Simulation summary

a shorted capacitor of polar (Pca21) ZrO2 (001) between W(110) electrodes, 8 cation planes thick, bcc W strained to fit the film, abrupt single-domain model, polarization counted from cubic fluorite, with 1/2 O added for each outermost cation at its top interface, polarized away from the top interface by TASK on r2SCAN+rVV10 geometries (remark: not checked against measurements) -> internal electric field along the film normal (positive along the polarization) 2.4 MV/cm
amorphous InGaZnO_x (In/Ga/Zn molar ratio 4/1/1), Zn atom (bonded to 4 O; 3.78 Å from the defect) at an O vacancy holding two H (charge +2; as one H on metal and a hydroxyl; the missing O was bonded to 3 In; nearest metals In at 2.1 Å, In at 2.1 Å, In at 2.2 Å, In at 3.0 Å and In at 3.5 Å) by HSE06 on r2SCAN geometries (remark: such values missed their lab check; a learned potential made the glass; the structure isn't a minimum in HSE06) -> zinc-67 quadrupolar coupling C_Q 22.4 MHz
cubic SrTiO3 (Pm-3m) doped with Cl on 1.23% of the O sites (6.2×10²⁰ cm⁻³), without spin-orbit coupling, periodic arrangement of neutral dopant atoms, undoped bulk r2SCAN cell dimensions by LAK on r2SCAN geometries (remark: not checked against measurements; forms that distort the whole host were lower) -> doping-induced shift of the lowest VBM-derived level -0.053 eV, spectral weight carried by the lowest component of the split valence band maximum 64 %, ΔE on doping of the 2nd-lowest split VBM level -0.001 eV, spectral weight of the second-lowest VBM-derived level 33 %
monoclinic HfO2 (space group P21/c), Nb on Hf's site next to interstitial N, charge -1, spin 1/2, about C1 symmetry, nucleus: N with 1 O at 1.43 Å, 1 Nb at 2.10 Å and 2 Hf at 2.12 to 2.18 Å, part of the defect, 2.1 Å from the atom with the most spin by r2SCAN on HSE06 geometries (remark: this charge is never the stable one) -> ¹⁴N NQCC 7.28 MHz, Voronoi atomic spin population ρ 0.023 electrons
polar orthorhombic (Pca21) Hf0.5Zr0.5O2 with Zn on 3.12% of the cation sites and compensating vacancies on 1.56% of the O sites, (111) film at +2% biaxial strain, one quasi-random Zr16Hf15ZnO63 cell by r2SCAN+rVV10 -> effective CN of O 3.3, average first-shell bond length of O 2.143 Å
non-crystalline Ga-Zn oxide of metal composition Ga:Zn = 1:5, Zn atom (bonded to 4 O; 3.78 Å from the defect) at an O vacancy (charge +2; the missing O was bonded to 1 Ga and 2 Zn; nearest metals Ga at 2.4 Å, Zn at 2.7 Å, Zn at 2.7 Å, Zn at 2.7 Å and Zn at 2.8 Å) by r2SCAN (remark: such values missed their lab check; a learned potential made the glass) -> zinc-67 quadrupolar coupling C_Q 28.9 MHz, EFG asymmetry parameter η 0.28
HBr-adsorbed Cu2O(111) (surface density 4.8 HBr nm⁻², no preadsorbed species), removal of one surface atom as H2O(g), 1.24 nm² surface cell by HSE06//r2SCAN+rVV10 (remark: not checked against measurements; a rebuilt layer, which a real surface needn't reach; an upper bound) -> E_rem, lowest value among the sites found, any ligands sourced from the surface 0.46 eV
polar o-phase (Pca21) HfO2 (111) film with 6 layers of metal ions and vacuum on both sides, polar axis c, with 1 × (OH⁻ added on the positive face and H⁺ added on the negative face), doped with 1 Si for Hf per 45 Å² cell, dopants in the outermost cation layer at the polarization's negative face by LDA on r2SCAN+rVV10 geometries (remark: not checked against measurements; includes a lasting rearrangement of the host) -> solution energy with α-cristobalite consumed and monoclinic HfO2 released 0.558 eV per Si
monoclinic ZrO2(-111) hydroxylated to 4.5 bridging OH/nm², reaction O-Zr(NEt2)3* + H2O → O-Zr(NEt2)2(OH)* + HNEt2 (co-reactant's ligand exchange; following O-H* + Zr(NEt2)4 → O-Zr(NEt2)3* + HNEt2; the grafted Zr is bonded to two O of the surface), 1.33 nm² supercell by rev-vdW-DF2//r2SCAN+rVV10 (remark: r2SCAN+rVV10 missed its lab check on barriers; the barrier may be largely the molecule's release from another site) -> barrier height ΔE‡ referenced to the adsorbed reactant state 1.24 eV, barrier height measured from the separated reactants 0.09 eV
non-crystalline In-Zn oxide of metal composition In:Zn = 2:1, O atom (bonded to 3 In; 3.00 Å from the defect) (the higher in coupling of 2 such) at an O vacancy (charge +2; the missing O was bonded to 3 In and 1 Zn; nearest metals Zn at 2.0 Å, In at 2.4 Å, In at 2.5 Å, In at 2.6 Å and In at 3.3 Å) by r2SCAN (remark: such values missed their lab check; a learned potential made the glass) -> oxygen-17 quadrupolar coupling C_Q 4.24 MHz, EFG asymmetry parameter η 0.26
substitutional F on the O site in amorphous In-Zn-O (In:Zn = 1:2), at the oxygen position bound to zinc at 1.92, 1.99 and 2.08 Å and to indium at 2.10 Å before defect formation by HISS (remark: a learned potential made the glass; not checked against measurements; one site in one model; one of its charges may have a lower form) -> (−/+) level's depth below the conduction band minimum -0.91 eV
amorphous InGaZnO_x (In/Ga/Zn molar ratio 5/1/3), O atom (bonded to 2 In and 1 Zn; to 2 In and 2 Zn without the defect; 2.90 Å from the defect) at an O vacancy holding one H (charge +1; as H on metal; the missing O was bonded to 1 In, 1 Ga and 1 Zn; nearest metals Ga at 1.7 Å, Zn at 1.8 Å, In at 2.3 Å, Zn at 3.4 Å and In at 3.5 Å) by r2SCAN (remark: such values missed their lab check; a learned potential made the glass) -> oxygen-17 quadrupolar coupling C_Q 5.07 MHz, EFG asymmetry parameter η 0.57
anatase O2Ti, cobalt dopant on a titanium site, total magnetic moment 3 μB for q = +2 and 2 μB for q = +1, metastable configuration at q = +2 by HISS (remark: the same atoms are lower as another defect; such values missed their lab check) -> free-to-bound emission linewidth at 0 K (electron capture in charge state +2) 0.57 eV
M-phase (P21/c) Hf0.5Zr0.5O2 (111) film with 5 layers of metal ions and vacuum on both sides, 3 HCl adsorbed on each side of the slab per 49 Å² cell, alternating Hf and Zr cation planes by r2SCAN+rVV10 (remark: not checked against measurements; sensitive to the arrangement of H) -> absolute vacuum-level difference between the two surfaces 0.01 eV, IP − IP_bare (each from the bulk valence band edge and averaged over both faces) 1.77 eV
interstitial Ti in amorphous HfO2, charge state +4, averaged over cells by DD-PBE0 on r2SCAN geometries (remark: not checked against measurements; a learned potential made the glass; a saddle is unconfirmed; a lower path may be missing; may be too low, as a lower state was found) -> ΔE‡ for 10 Å migration from the lowest-energy site 3.95 eV
amorphous SiO2 film with Mo(110) top and bottom electrodes and 1.8 × 10¹⁴ cm⁻² of extra oxygen, O atom (bonded to 1 B at 1.39 Å, 1 Si at 1.64 Å and 1 Mo at 2.38 Å; bonded to the added B; 2.3 Å into the amorphous SiO2 from the electrode's outer plane) at interstitial B (1.7 Å into the amorphous SiO2 from the electrode's outer plane) in a stack by PBEsol ΔSCF on r2SCAN geometries (remark: atoms' shifts narrowly missed their lab check; one small model of the interface; the stack has a lower, rebuilt form; includes a wider rearrangement of the stack; the shift's zero is unsure by a few tenths of an eV) -> EB(O 1s) − ⟨EB⟩(O 1s in defect-free amorphous SiO2, 3–5.5 Å from the metal) 0.11 eV, frozen-orbital (initial-state) contribution to the O 1s BE shift relative to the mean line of defect-free amorphous SiO2 at 3–5.5 Å from the metal 0.97 eV, O 1s core-level shift due to final-state effects, taking as reference the mean line 3 to 5.5 Å from the metal in the defect-free amorphous SiO2 layer -0.86 eV
Ta3N5 (space group Cmcm), Pt on Ta's site, on the 8f site with 6 N neighbours at a mean 2.09 Å by HSE06 -> r_min(Pt–N), charge state q = +3 2.02 Å, off-center distance of the Pt dopant, charge state +3 0.13 Å, r_min(Pt–N), charge state q = -1 2.05 Å, off-center distance of the Pt dopant, charge state -1 0.11 Å, r_min(Pt–N), charge state q = -3 2.01 Å, off-center distance of the Pt dopant, charge state -3 0.74 Å
α-cristobalite SiO2(101) with 4.9 single silanols per nm², band of the bend of CH bonded to two C and Hf (the 4th highest in wavenumber of 5 such; 2 modes per cell) at the reacting site after the step O-Hf(C5H5)(NMe2)(OH)* + H2O → O-Hf(C5H5)(OH)2* + HNMe2 (earlier: HfCp(NMe2)3 binds at O-H and loses NMe2 as HNMe2, then H2O replaces the grafted group's NMe2 with OH, releasing HNMe2), 1.6 nm² cell by r2SCAN+rVV10 (remark: such values missed their lab check in r2SCAN+rVV10; the product may have lower forms) -> minimum harmonic wavenumber among the band's modes 907 1/cm, position of the band's highest-lying mode in the harmonic approximation 920 1/cm
2H polytype of MoS2 (P63/mmc) with fluorine replacing 6.25% of the sulfur (2.3×10²¹ dopant atoms per cm³), bulk layered crystal, periodic neutral dopants, undoped r2SCAN+rVV10 lattice, site symmetry m, no SOC by HSE06 on r2SCAN+rVV10 geometries (remark: not checked against measurements; another form is close in energy, and other methods may prefer it) -> shift of the lowest majority-spin component of the split CBM relative to the undoped CBM -0.219 eV, share of spectral weight held by the lowest level resulting from the splitting of the majority-spin CBM 19 %, ΔE on doping (2nd-lowest sublevel of the split CB edge, majority spin) -0.053 eV, share of spectral weight in the second-lowest sublevel of the split CBM, majority spin 19 %, shift upon doping of the third-lowest split CB-edge level, spin-majority 0.065 eV, majority-spin weight of the third-lowest level split from the CBM 20 %
CH2 on the Si-terminated RhSi(011) surface (MnP type, axes b < a < c) with a precoverage of 12.6 Si per nm², surface cell area 1.58 nm² by r2SCAN+rVV10//rev-vdW-DF2 (remark: the same calculation in rev-vdW-DF2 missed its lab check on clean surfaces; the search may have missed a lower arrangement of the layer) -> formation energy (reference species: CH4(g), H2(g)) 0.10 eV, ΔΔE_ads vs. clean surface (positive = weaker binding) -0.85 eV
substitutional Zn on Ni sites at the Σ3 (111)[1-10] STGB in CsCl-structured NiAl, areal solute density 3.52 atoms/nm² by r2SCAN + Landauer transport (remark: this method missed its lab check on pure metals' clean boundaries; may not be converged) -> increase in resistance-area product over the clean boundary 0.109 fΩ m², specific resistance (resistance × area) 0.808 fΩ m², electron reflection coefficient R (mean) 46.6 %, area-normalised Landauer conductance, G/A 0.5768 ×10¹⁵ S/m²
N on O's site in amorphous Ga-Zn oxide (Ga:Zn = 5:1), at an O site originally bonded to Ga at 1.84 Å, Ga at 1.86 Å, Ga at 2.01 Å by HISS (remark: a learned potential made the glass; not checked against measurements, and a related check on crystals missed; a single hole may be bound too weakly; one site in one model; may include the glass's own relaxation; includes a lasting rearrangement of the glass) -> donor ionization energy (0/+) 2.56 eV, (0/+) level relative to the valence band maximum 1.99 eV
β-Si3N4 (0001) with surface densities of 6.0 nm⁻² for NH2 and 6.0 nm⁻² for NH, intact adsorbed ZrCp(NMe2)3, at a coverage of 0.67/nm² by r2SCAN on r2SCAN+rVV10 geometries -> adsorbate-induced vacuum level shift relative to the adsorbate-free surface -0.02 eV
Ge solute at the Σ9(221)[1-10] STGB in fcc Rh, solute coverage of one atom per 0.87 nm² by r2SCAN (remark: not checked against measurements; the host has moments that may be an artifact) -> surface binding energy of the solute relative to a substitutional site in bulk Rh, negative for binding, at the most stable site on either fracture surface -1.41 eV
the fifth intermediate in the aqueous cleavage of the Si-N bond of Si(OSiH3)(NH2)2-NHSiH3 (a cluster model of silicon oxynitride) by water (helped by NH3), 3 further explicit waters, etchant at 1 mol/L, associative path; at this point: adduct by ωB97M-V/SMD//B3LYP-D4 -> Si–N(leaving group) Wiberg bond index 0.41, q_IAO(central Si) 1.74 e, charge of the departing N atom in the intrinsic atomic orbital basis -0.95 e
wurtzite ZnO doped with Sc (12.5% of cation sites), charge-compensated by cation vacancies (6.25% of cation sites), zero external stress, random alloy modelled by one Zn39Sc6O48 SQS by r2SCAN+rVV10 (remark: not checked against measurements) -> longitudinal wave velocity along the c axis at constant electric displacement 5.70 km s⁻¹
the reaction SiH2Cl2* → SiH2Cl* + Cl* on Si-terminated Mo3Si(110) precovered with 3.7 N(CH3)2 per nm², 1.35 nm² cell by harmonic transition-state theory on r2SCAN+rVV10//rev-vdW-DF2 (remark: the same calculation in rev-vdW-DF2 missed its lab check on clean surfaces' barriers; the layer rearranges into a higher form than its reference, and a lower one may exist; the search may have missed a lower arrangement of the layer) -> log10 k_fwd (s⁻¹) at 200 °C 8.6, log10 k_fwd (s⁻¹) at 300 °C 9.3, log10 k_fwd (s⁻¹) at 400 °C 9.8, log10 kb (s⁻¹ per site, unit coverages) at 300 °C 10.3, log10(sr) at 300 °C, with sr the reactive sticking coefficient without blocking by the layer 0.0
amorphous In-Ga-Zn oxide (In:Ga:Zn = 2:3:1), In atom (neighbours O at 2.06, 2.14, 2.16, 2.18, 2.29 and 2.42 Å; nearest metal Ga at 3.08 Å; 3.84 Å from the defect) at an O vacancy holding one H (charge 0; as H on metal; the missing O was bonded to 2 In, 1 Ga and 1 Zn; nearest metals In at 2.0 Å, Zn at 2.2 Å, Ga at 2.4 Å, In at 2.9 Å and Ga at 3.5 Å) by LAK on r2SCAN geometries (remark: a learned potential made the glass; it may ionize in a larger cell; this form is never the stable one in HSE06) -> s-like net spin within the atom's PAW radius 0.002 electrons, p-electron spin moment of the atom within its PAW sphere 0.003 electrons, d contribution to the atomic spin moment inside the PAW sphere 0.001 electrons
lanthanum on the silicon site near the SiO2/Si3N4 interface, distance to interface 2 = 1.8 Å, in a-SiO2, nearest neighbors 1 × N, 3 × O by HSE06 (remark: one site in one model; this method missed its lab check) -> Fermi contact coupling of 14N at the atom carrying the most spin, charge state 0 24.3 MHz
glassy Y2O3, one He atom, at the minimum-energy site of one simulation cell, centre 2.43 Å from the closest atom of the guest-free glass, closest contact He···Y = 2.46 Å by r2SCAN+rVV10 (remark: not checked against measurements; a learned potential made the glass) -> insertion energy (from the gas phase, negative when bound) 0.15 eV, solution-energy zero-point correction ΔE_ZPE 0.05 eV
gaseous FeCp(CO), name: carbonyl(cyclopentadienyl)iron by G0W0@ωB97X-D3(BJ)//ωB97X-D3(BJ) (remark: not checked against measurements) -> binding energy of occupied level 7, counted from the highest, with levels of like energy grouped 9.3 eV, binding energy of occupied level 8, counted from the highest, with levels of like energy grouped 9.5 eV, binding energy of occupied level 9, counted from the highest, with levels of like energy grouped 9.8 eV, binding energy of occupied level 10, counted from the highest, with levels of like energy grouped 10.5 eV, binding energy of occupied level 11, counted from the highest, with levels of like energy grouped 10.7 eV, binding energy of occupied level 12, counted from the highest, with levels of like energy grouped 13.0 eV
Re (space group P63/mmc), Na on Re's site by optB86b-vdW on r2SCAN geometries (remark: not checked against measurements) -> E_sol(Na) vs. bulk Na 4.02 eV